Relaxed structures from a DFT study of Si on As's site in Al8SbAs7 (F-43m)

They can include metastable forms and reference structures, such as a clean host or a free molecule. Learned potentials proposed many of the starting structures, and made any amorphous part.

A periodic cell (Al32As27Sb4Si, charge -1), relaxed in r2SCAN:
64
Lattice="0 11.485 0 -11.485 0 0 0 0 11.485" pbc="T T T"
As -2.868 2.874 0
As -8.609 8.615 0.001
Al -4.311 1.431 1.428
Al -1.43 4.318 1.428
Al -10.054 7.172 1.426
Al -7.165 10.055 1.427
Al -9.984 1.5 1.491
Al -7.235 4.249 1.498
Al -4.247 7.235 1.508
Al -1.496 9.987 1.495
As -2.873 0.002 2.872
As -5.723 2.867 2.857
As -0.002 2.873 2.867
As -2.867 5.722 2.867
As -8.615 5.762 2.858
As -11.48 8.611 2.871
As -5.76 8.617 2.865
As -8.612 11.48 2.867
Al -7.236 1.507 4.238
Al -9.975 4.249 4.239
Al -1.509 7.236 4.246
Al -4.248 9.975 4.247
Al -1.429 1.429 4.31
Al -4.344 4.336 4.342
Al -7.146 7.141 4.34
Al -10.055 10.054 4.312
As -11.48 0.005 5.74
Sb -5.739 0.005 5.737
As -8.607 2.875 5.749
As -2.861 2.866 5.722
Sb -11.48 5.745 5.736
Si -5.73 5.753 5.728
As -8.616 8.622 5.722
As -2.866 8.617 5.76
Al -7.13 4.354 7.128
Al -4.342 7.14 7.144
Al -10.046 1.438 7.162
Al -4.242 1.507 7.236
Al -1.501 4.248 7.233
Al -9.976 7.241 7.234
Al -7.234 9.982 7.232
Al -1.427 10.055 7.164
As -8.607 0.011 8.605
As -11.472 2.875 8.607
As -5.752 2.874 8.607
As -8.609 5.732 8.608
As -2.859 5.763 8.613
As -5.723 8.623 8.614
As -0.003 8.615 8.609
As -2.868 11.479 8.61
Al -7.162 1.437 10.045
Al -1.493 1.5 9.982
Al -4.241 4.249 9.973
Al -10.046 4.322 10.044
Al -7.234 7.241 9.975
Al -9.982 9.99 9.981
Al -1.427 7.172 10.054
Al -4.314 10.055 10.054
Sb -11.482 0 11.481
As -5.741 0.004 11.481
As -8.609 2.876 11.471
As -11.481 5.741 11.48
Sb -5.737 5.744 11.477
As -2.873 8.611 11.479

A periodic cell (Al32As27Sb4Si, charge -1), relaxed in r2SCAN:
64
Lattice="0 11.485 0 -11.485 0 0 0 0 11.485" pbc="T T T"
As -2.865 2.854 0.001
Sb -5.769 5.734 0.004
As -0.002 5.74 0
As -8.609 8.614 0.001
Al -1.444 4.308 1.432
Al -10.052 7.175 1.431
Al -7.171 10.06 1.429
Al -9.976 1.493 1.488
Al -4.344 1.455 1.465
Al -7.221 4.204 1.532
Al -4.25 7.217 1.494
Al -1.493 9.981 1.497
As -2.859 0.001 2.858
As -11.483 2.871 2.867
Si -5.719 2.88 2.858
As -2.866 5.739 2.885
As -8.614 5.757 2.857
As -11.47 8.616 2.869
As -5.739 8.616 2.868
As -8.609 11.479 2.875
Al -7.2 1.541 4.196
Al -9.976 4.25 4.246
Al -1.491 7.242 4.237
Al -4.243 10.004 4.248
Al -1.436 1.432 4.309
Al -4.345 4.277 4.284
Al -7.171 7.168 4.306
Al -10.044 10.056 4.301
As -11.478 0 5.737
Sb -5.759 0.007 5.73
As -8.607 2.863 5.745
As -2.861 2.881 5.74
Sb -0.003 5.74 5.74
As -5.73 5.752 5.744
As -8.609 8.615 5.734
As -2.868 8.615 5.745
Al -10.045 1.436 7.167
Al -4.245 1.492 7.223
Al -1.494 4.241 7.245
Al -7.17 4.311 7.163
Al -9.986 7.235 7.232
Al -4.31 7.174 7.176
Al -7.227 9.991 7.233
Al -1.428 10.053 7.169
As -8.607 0.007 8.608
As -11.47 2.869 8.609
As -5.743 2.871 8.611
As -8.609 5.737 8.609
As -2.874 5.744 8.619
As -5.732 8.614 8.608
As -0.002 8.613 8.612
As -2.868 11.477 8.608
Al -1.492 1.5 9.982
Al -4.25 4.244 10.008
Al -10.054 4.309 10.05
Al -7.229 7.239 9.983
Al -9.983 9.992 9.987
Al -7.168 1.429 10.059
Al -1.433 7.171 10.054
Al -4.311 10.049 10.05
As -8.615 2.881 11.464
As -2.874 8.606 11.48
As -5.729 11.477 11.477
Sb -0.001 11.484 11.482

A periodic cell (Al32As27Sb4Si, charge +1), relaxed in r2SCAN:
64
Lattice="0 11.485 0 -11.485 0 0 0 0 11.485" pbc="T T T"
As -8.619 2.834 0.004
As 0.001 5.733 0.006
As -8.611 8.6 0.019
Sb -5.764 5.681 0.056
Al -4.338 1.444 1.409
Al -1.442 4.31 1.428
Al -10.057 7.161 1.431
Al -7.173 10.065 1.426
Al -10.014 1.493 1.506
Al -4.253 7.245 1.495
Al -1.504 9.967 1.484
Al -7.284 4.203 1.552
As -2.858 0.006 2.844
Si -5.663 2.836 2.896
As -0.023 2.866 2.874
As -8.627 5.743 2.906
As -2.856 5.745 2.878
As -11.469 8.61 2.872
As -5.759 8.609 2.866
As -8.632 11.449 2.881
Al -7.283 1.585 4.157
Al -1.504 7.27 4.234
Al -4.251 10.01 4.203
Al -1.45 1.429 4.31
Al -10.016 4.24 4.252
Al -4.344 4.34 4.287
Al -7.174 7.179 4.326
Al -10.07 10.049 4.321
Sb -5.738 0.037 5.704
As -0.011 0.001 5.74
As -2.865 2.897 5.725
As -8.611 8.625 5.737
As -8.631 2.86 5.77
Sb -0.007 5.748 5.764
As -5.741 5.759 5.756
As -2.89 8.623 5.753
Al -10.066 1.421 7.173
Al -4.251 1.545 7.218
Al -7.174 4.313 7.159
Al -4.322 7.177 7.184
Al -9.979 7.262 7.246
Al -7.226 10.005 7.222
Al -1.44 10.063 7.164
Al -1.508 4.257 7.259
As -8.61 0.005 8.601
As -11.468 2.866 8.613
As -5.76 2.875 8.617
As -8.609 5.718 8.624
As -2.883 5.753 8.627
As -5.741 8.614 8.61
As -0.014 8.61 8.614
As -2.89 11.474 8.6
Al -7.171 1.415 10.049
Al -1.504 1.513 9.961
Al -4.254 4.242 9.989
Al -7.237 7.241 9.99
Al -9.978 9.985 9.965
Al -4.322 10.041 10.047
Al -10.054 4.308 10.068
Al -1.431 7.165 10.057
As -2.857 2.857 11.482
As -2.878 8.599 11.467
As -5.738 11.467 11.465
Sb -0.004 11.461 11.474

A periodic cell (Al32As27Sb4Si, atomic moments summing to 0.5 μB), relaxed in r2SCAN with forces of up to 0.14 eV/Å left:
64
Lattice="0 11.485 0 -11.485 0 0 0 0 11.485" pbc="T T T"
As -11.481 5.733 0.002
Sb -5.764 5.698 0.033
As -8.606 8.601 0.008
Al -4.337 1.444 1.433
Al -1.437 4.303 1.431
Al -10.05 7.163 1.431
Al -7.167 10.057 1.426
Al -9.993 1.484 1.494
Al -7.246 4.198 1.55
Al -4.247 7.226 1.492
Al -1.494 9.968 1.489
As -2.854 -0.001 2.848
Si -5.687 2.854 2.877
As -0.003 2.865 2.87
As -8.616 5.745 2.883
As -2.856 5.739 2.878
As -11.466 8.608 2.87
As -5.746 8.607 2.865
As -8.619 11.458 2.877
Al -7.242 1.56 4.174
Al -1.495 7.253 4.236
Al -4.243 10.002 4.222
Al -1.44 1.429 4.306
Al -9.993 4.242 4.252
Al -4.341 4.311 4.284
Al -7.169 7.171 4.317
Al -10.056 10.048 4.312
Sb -5.745 0.021 5.712
As -0.001 0 5.737
As -2.859 2.888 5.73
As -8.606 8.618 5.734
As -2.876 8.617 5.748
As -8.618 2.859 5.758
Sb -0.002 5.743 5.753
As -5.732 5.753 5.752
Al -10.053 1.425 7.171
Al -4.244 1.517 7.216
Al -7.168 4.308 7.161
Al -9.976 7.245 7.239
Al -4.311 7.173 7.18
Al -7.221 9.995 7.225
Al -1.43 10.055 7.166
Al -1.497 4.248 7.252
As -8.603 0.003 8.602
As -11.466 2.865 8.612
As -5.745 2.869 8.612
As -8.605 5.724 8.617
As -2.875 5.746 8.624
As -5.733 8.61 8.609
As -0.003 8.608 8.611
As -2.877 11.473 8.601
Al -1.495 1.502 9.97
Al -4.247 4.238 9.999
Al -7.227 7.233 9.989
Al -9.974 9.983 9.974
Al -4.312 10.04 10.046
Al -7.166 1.42 10.052
Al -10.048 4.305 10.061
Al -1.427 7.166 10.054
As -8.611 2.852 11.481
As -2.857 2.853 11.484
As -2.872 8.599 11.472
As -5.73 11.468 11.467
Sb 0 11.464 11.472

A periodic cell (Al64As55Sb8Si, charge -1), relaxed in r2SCAN:
128
Lattice="-11.485 0 11.485 0 11.485 11.485 -11.485 11.485 0" pbc="T T T"
Sb -0.002 0 0.001
As -2.874 2.875 0.001
As -8.611 8.612 0.003
As -2.873 0.005 2.872
As -5.737 2.87 2.87
As -0.003 2.875 2.873
As -8.614 5.748 2.87
As -2.87 5.737 2.869
As -11.48 8.612 2.873
As -5.748 8.614 2.869
As -8.61 11.483 2.874
Al -4.309 4.311 4.308
Al -7.175 7.176 4.309
Al -10.054 10.057 4.307
Al -12.913 12.916 4.307
As -8.615 2.869 5.748
As -2.87 2.87 5.736
As -5.742 5.742 5.742
As -8.614 8.614 5.736
As -2.87 8.614 5.747
As -11.485 11.484 5.742
As -14.352 8.617 5.754
As -8.618 14.351 5.757
Al -7.176 4.311 7.175
Al -9.994 7.237 7.236
Al -4.31 7.176 7.174
Al -7.235 9.995 7.235
Al -12.919 10.051 7.163
Al -10.052 12.919 7.163
Al -15.734 12.976 7.236
Al -12.975 15.735 7.234
As -8.614 0.004 8.613
As -11.483 2.873 8.611
As -5.748 2.869 8.615
As -8.615 5.736 8.615
As -2.87 5.748 8.614
As -14.353 5.758 8.615
As -17.214 8.618 8.618
As -11.491 8.614 8.613
As -5.737 8.614 8.614
As -0.004 8.612 8.611
As -14.355 11.477 8.613
As -8.614 11.491 8.614
As -2.875 11.483 8.609
As -11.478 14.355 8.614
As -5.759 14.351 8.617
As -8.619 17.213 8.619
Al -12.918 7.164 10.05
Al -7.236 7.237 9.994
Al -9.988 9.989 9.988
Al -12.981 12.981 9.987
Al -15.733 15.734 9.993
Al -10.056 4.308 10.056
Al -15.806 10.052 10.05
Al -4.308 10.058 10.054
Al -18.663 12.915 10.056
Al -7.164 12.919 10.051
Al -10.052 15.806 10.051
Al -12.914 18.663 10.055
As -8.612 2.873 11.482
As -11.485 5.743 11.485
As -14.355 8.614 11.477
As -8.613 8.614 11.492
As -2.873 8.612 11.48
As -17.228 11.484 11.485
Sb -11.482 11.486 11.482
As -5.742 11.484 11.485
As -14.354 14.355 11.49
As -8.614 14.355 11.478
Sb -17.227 17.227 11.488
As -11.485 17.227 11.485
Al -12.914 4.309 12.913
Al -10.05 7.164 12.918
Al -18.662 10.057 12.915
Al -7.163 10.051 12.919
Al -15.805 12.919 12.917
Al -4.307 12.916 12.912
Al -12.918 15.806 12.918
Al -10.055 18.663 12.914
Al -15.734 7.237 12.974
Al -12.978 9.99 12.978
Al -21.476 12.98 12.98
Al -9.988 12.981 12.98
Al -18.721 15.734 12.994
Al -7.235 15.735 12.974
Al -15.732 18.722 12.993
Al -12.981 21.475 12.98
As -8.615 5.757 14.353
As -11.477 8.614 14.354
As -5.754 8.616 14.352
As -14.354 11.49 14.353
As -8.614 11.477 14.355
As -17.211 14.351 14.351
As -11.49 14.355 14.354
As -14.35 17.214 14.35
Al -12.974 7.236 15.733
Al -15.733 9.995 15.732
Al -18.721 12.996 15.733
Al -7.236 12.976 15.733
Al -21.459 15.734 15.732
Al -9.994 15.734 15.733
Al -12.993 18.722 15.732
Al -15.732 21.462 15.732
Al -10.051 10.052 15.805
Al -12.917 12.918 15.804
Al -15.83 15.833 15.829
Al -18.62 18.624 15.835
As -8.618 8.618 17.214
Sb -17.227 11.488 17.226
As -11.485 11.484 17.227
As -14.351 14.351 17.21
Sb -22.964 17.227 17.228
Si -17.227 17.222 17.227
Sb -11.488 17.227 17.227
Sb -17.227 22.965 17.228
Al -18.626 15.834 18.624
Al -15.834 18.625 18.62
Al -12.915 10.057 18.662
Al -10.057 12.916 18.662
Al -15.734 12.997 18.72
Al -12.995 15.734 18.72
Al -21.461 18.723 18.723
Al -18.723 21.463 18.723
Al -12.981 12.981 21.474
Al -15.734 15.735 21.457
Al -18.723 18.724 21.46
Al -21.477 21.476 21.476
Sb -17.228 17.228 22.963

A periodic cell (Al32As27Sb4Si, charge -1), relaxed in HSE06:
64
Lattice="0 11.485 0 -11.485 0 0 0 0 11.485" pbc="T T T"
As -2.866 2.871 0.004
As -8.612 8.617 0.002
Al -4.315 1.431 1.428
Al -1.427 4.32 1.426
Al -10.052 7.17 1.429
Al -7.164 10.055 1.426
Al -9.985 1.499 1.49
Al -7.235 4.248 1.496
Al -4.247 7.237 1.504
Al -1.496 9.988 1.495
As -2.869 0.009 2.868
As -5.724 2.869 2.86
As -0.005 2.871 2.865
As -2.864 5.726 2.863
As -8.614 5.758 2.86
As -11.477 8.613 2.869
As -5.758 8.619 2.864
As -8.611 11.479 2.865
Al -7.236 1.504 4.241
Al -9.979 4.247 4.239
Al -1.504 7.236 4.245
Al -4.245 9.979 4.244
Al -1.429 1.431 4.314
Al -4.344 4.341 4.343
Al -7.142 7.139 4.342
Al -10.052 10.054 4.312
As -11.48 0.002 5.738
Sb -5.739 0.002 5.737
As -8.612 2.872 5.749
As -2.862 2.869 5.723
Sb -11.479 5.744 5.737
Si -5.733 5.751 5.733
As -8.615 8.622 5.722
As -2.864 8.619 5.756
Al -7.131 4.352 7.129
Al -4.343 7.14 7.141
Al -10.048 1.435 7.16
Al -4.242 1.504 7.234
Al -1.498 4.248 7.233
Al -9.978 7.241 7.235
Al -7.236 9.985 7.234
Al -1.429 10.055 7.164
As -8.608 0.014 8.608
As -11.47 2.874 8.607
As -5.75 2.872 8.61
As -8.612 5.732 8.61
As -2.861 5.758 8.613
As -5.724 8.623 8.613
As -0.003 8.617 8.61
As -2.867 11.48 8.611
Al -7.161 1.436 10.046
Al -1.491 1.499 9.983
Al -4.241 4.247 9.979
Al -10.049 4.322 10.047
Al -7.236 7.242 9.977
Al -1.43 7.17 10.05
Al -9.984 9.993 9.983
Al -4.313 10.053 10.051
Sb -11.483 0.001 11.482
As -5.739 0.002 11.477
As -8.609 2.874 11.469
As -11.48 5.747 11.478
Sb -5.739 5.745 11.478
As -2.869 8.612 11.476

A periodic cell (Al32As27Sb4Si, net moment 1 μB), relaxed in HSE06:
64
Lattice="0 11.485 0 -11.485 0 0 0 0 11.485" pbc="T T T"
As -2.869 2.87 0.002
As -8.611 8.612 0.002
Al -4.31 1.428 1.427
Al -1.425 4.321 1.423
Al -10.053 7.171 1.427
Al -7.161 10.057 1.423
Al -9.973 1.51 1.493
Al -7.231 4.25 1.5
Al -4.241 7.241 1.505
Al -1.498 9.983 1.496
As -2.869 0.006 2.863
As -5.724 2.867 2.859
As -0.009 2.868 2.861
As -2.865 5.721 2.859
As -8.612 5.756 2.86
As -11.475 8.611 2.864
As -5.759 8.617 2.859
As -8.614 11.472 2.862
Al -7.233 1.514 4.241
Al -9.969 4.25 4.241
Al -1.501 7.244 4.241
Al -4.237 9.982 4.24
Al -1.425 1.423 4.311
Al -4.328 4.338 4.344
Al -7.142 7.155 4.345
Al -10.058 10.056 4.311
As -11.481 0 5.736
As -8.615 2.867 5.747
As -2.858 2.86 5.719
Si -5.743 5.737 5.726
Sb -0.001 5.739 5.732
As -8.621 8.623 5.719
Sb -5.742 11.479 5.732
As -2.866 8.615 5.75
Al -7.135 4.347 7.136
Al -4.336 7.148 7.137
Al -10.05 1.431 7.161
Al -4.235 1.512 7.237
Al -1.496 4.243 7.234
Al -9.971 7.247 7.237
Al -7.239 9.987 7.236
Al -1.425 10.057 7.162
As -8.61 0.013 8.606
As -11.469 2.871 8.606
As -5.754 2.866 8.609
As -8.616 5.727 8.609
As -2.868 5.752 8.603
As -5.73 8.614 8.604
As -0.01 8.612 8.608
As -2.869 11.471 8.608
Al -7.162 1.431 10.047
Al -1.491 1.511 9.983
Al -4.237 4.247 9.977
Al -10.05 4.319 10.047
Al -7.235 7.245 9.978
Al -1.43 7.168 10.049
Al -9.972 9.992 9.983
Al -4.313 10.052 10.05
As -5.74 0 11.475
As -8.608 2.873 11.467
As -11.481 5.742 11.475
Sb -5.741 5.74 11.474
As -2.873 8.608 11.469
Sb -0.005 11.476 11.475

A periodic cell (Al32As27Sb4Si, charge -1), relaxed in DD-RSH-CAM:
64
Lattice="0 11.485 0 -11.485 0 0 0 0 11.485" pbc="T T T"
As -2.866 2.871 0.003
As -8.611 8.617 0.002
Al -4.315 1.431 1.427
Al -1.428 4.32 1.426
Al -10.052 7.17 1.429
Al -7.164 10.055 1.427
Al -9.984 1.499 1.49
Al -7.235 4.248 1.497
Al -4.247 7.236 1.504
Al -1.496 9.988 1.495
As -2.869 0.009 2.868
As -5.724 2.869 2.86
As -0.005 2.871 2.865
As -2.865 5.725 2.864
As -8.614 5.758 2.86
As -11.477 8.613 2.869
As -5.758 8.618 2.865
As -8.611 11.479 2.865
Al -7.236 1.504 4.241
Al -9.979 4.247 4.239
Al -1.505 7.236 4.246
Al -4.246 9.979 4.244
Al -1.429 1.43 4.314
Al -4.344 4.341 4.343
Al -7.143 7.139 4.342
Al -10.053 10.054 4.312
As -11.48 0.002 5.738
Sb -5.739 0.002 5.737
As -8.611 2.873 5.749
As -2.862 2.869 5.723
Sb -11.479 5.744 5.737
Si -5.732 5.751 5.732
As -8.615 8.622 5.722
As -2.865 8.619 5.756
Al -7.131 4.352 7.129
Al -4.343 7.14 7.142
Al -10.048 1.435 7.16
Al -4.242 1.504 7.234
Al -1.498 4.248 7.233
Al -9.978 7.241 7.235
Al -7.236 9.985 7.234
Al -1.429 10.055 7.164
As -8.608 0.014 8.608
As -11.47 2.875 8.607
As -5.75 2.873 8.609
As -8.611 5.732 8.61
As -2.861 5.758 8.613
As -5.724 8.623 8.613
As -0.003 8.617 8.61
As -2.867 11.48 8.61
Al -7.161 1.436 10.046
Al -1.491 1.499 9.983
Al -4.241 4.247 9.978
Al -10.048 4.322 10.047
Al -7.236 7.242 9.976
Al -1.43 7.17 10.05
Al -9.984 9.993 9.983
Al -4.313 10.053 10.051
Sb -11.483 0.001 11.482
As -5.739 0.002 11.477
As -8.609 2.874 11.469
As -11.48 5.747 11.478
Sb -5.739 5.745 11.478
As -2.87 8.612 11.476

A periodic cell (Al32As27Sb4Si, net moment 1 μB), relaxed in DD-RSH-CAM:
64
Lattice="0 11.485 0 -11.485 0 0 0 0 11.485" pbc="T T T"
As -2.869 2.87 0.003
As -8.611 8.612 0.003
Al -4.311 1.428 1.426
Al -1.425 4.321 1.423
Al -10.053 7.171 1.427
Al -7.161 10.057 1.423
Al -9.973 1.51 1.493
Al -7.232 4.249 1.501
Al -4.24 7.242 1.506
Al -1.498 9.983 1.496
As -2.869 0.006 2.863
As -5.724 2.867 2.859
As -0.009 2.868 2.862
As -2.865 5.72 2.86
As -8.612 5.757 2.86
As -11.475 8.611 2.864
As -5.76 8.616 2.86
As -8.614 11.471 2.862
Al -7.233 1.515 4.241
Al -9.968 4.25 4.241
Al -1.501 7.245 4.241
Al -4.236 9.981 4.24
Al -1.425 1.423 4.311
Al -4.329 4.338 4.344
Al -7.142 7.154 4.345
Al -10.059 10.056 4.311
As -11.481 0 5.736
As -8.615 2.867 5.747
As -2.857 2.86 5.718
Si -5.743 5.737 5.725
Sb -0.002 5.739 5.732
As -8.62 8.623 5.719
Sb -5.742 11.479 5.731
As -2.867 8.614 5.751
Al -7.135 4.348 7.136
Al -4.337 7.148 7.137
Al -10.05 1.431 7.161
Al -4.234 1.513 7.237
Al -1.496 4.243 7.235
Al -9.97 7.248 7.237
Al -7.24 9.986 7.236
Al -1.425 10.057 7.162
As -8.61 0.013 8.606
As -11.469 2.871 8.605
As -5.755 2.866 8.609
As -8.615 5.726 8.609
As -2.868 5.752 8.603
As -5.729 8.614 8.604
As -0.01 8.612 8.608
As -2.869 11.471 8.608
Al -7.162 1.431 10.047
Al -1.491 1.512 9.982
Al -4.237 4.247 9.977
Al -10.05 4.319 10.047
Al -7.235 7.246 9.978
Al -1.43 7.168 10.049
Al -9.971 9.991 9.982
Al -4.314 10.052 10.05
As -5.74 0 11.475
As -8.608 2.874 11.466
As -11.481 5.742 11.475
Sb -5.742 5.739 11.474
As -2.873 8.608 11.468
Sb -0.005 11.476 11.475
